Computed values

Formula	System	Functional	Remark	Result
homogeneous gas-phase protolytic reaction between PtF6 and HBr producing PtBrF5 and HF	-	ωB97X-D3(BJ)	-	reaction entropy at 298 K and 1 bar 19.4 J/(mol K); zero-point contribution to the reaction enthalpy 2.5 kJ/mol
second intermediate in the aqueous cleavage of the Si-N bond of SiF2-NH in the ring SiF2NH(SiH2NH)3 (a cluster model of silicon nitride) by HF	3 further explicit waters, etchant at 1 mol/L, associative path; at this point: adduct	B3LYP-D4/C-PCM	-	Si-N distance (bond to the leaving group) 1.850 Å
In-Ga-Zn oxide (amorphous, 1:4:1 metal atomic ratio)	O atom (bonded to 1 In, 2 Ga and 1 Zn at 1.87 to 2.18 Å), no defects, quench #7	r²SCAN with semicore states	such values missed their lab check; a learned potential made the glass	quadrupole coupling C_Q of ¹⁷O -2.11 MHz
bare (0001) face of beta-Si3N4	C atom (in CO; bonded to O, and to N and Si of the surface) of reacted Mo(CO)6 (split into C5MoO5 (on N and Si) and CO (on N and Si)), coverage = 0.67/nm2	HSE06 ΔSCF on r²SCAN+rVV10 geometries	its lab check passed, but had no case like this; the surface is metastable, as it has a lower form; other products may be lower; less sure, as electrons probably drifted into a level that the hole pulls down	core-level C 1s binding energy (from the vacuum level of the adsorbate-free surface, calibrated to one measured line) 293.03 eV
inward P diffusion at Ru(10-10)	P coverage 1.4 nm⁻², inward, lowest-energy surface site → lowest-energy site at 2.15–4.3 Å depth	r²SCAN+rVV10 on rescaled rev-vdW-DF2 geometries	not checked against measurements; the saddle leads to a state with a displaced host atom	overall barrier (without zero-point energy) 5.76 eV
elementary reaction cyclo[C(CH3)(SiCl2)CHCHCHCH]_ads → cyclo[C(CH3)(SiCl)CHCHCHCH]_ads + Cl_ads over Si-terminated ZrSi2(021) (axis setting c < a < b)	-	harmonic transition-state theory on optB88-vdW//rev-vdW-DF2	the same calculation in rev-vdW-DF2 missed its lab check on barriers	log10 of the forward rate constant in s⁻¹ (200 °C) 8.3; log10 of the forward rate constant in s⁻¹ (300 °C) 9.0; log10 of the forward rate constant in s⁻¹ (400 °C) 9.5; log10 of the backward rate constant in s⁻¹ (300 °C, per site at unit coverages) 4.2
gas-phase dissociation SbMe2(NEtMe) → SbMe2 + NEtMe	-	CCSD(T)//ωB97X-D3(BJ)	not checked against measurements	bond dissociation energy at 0 K 2.28 eV
reaction Cu(acac)2(g) + 1/2 (CH3)2NNH2(g) → Cu(s) + 4/3 Hacac(g) + 2/3 CH3CCH(g) + 2/3 CH2CO(g) + 1/2 CH2NH(g) + 1/2 HCN(g) + 2/3 H2O(g)	Hacac: acetylacetone (enol), acac: acetylacetonate	ωB97M-V with measured sublimation enthalpies	this method missed its lab check	reaction enthalpy at 298 K 1.94 eV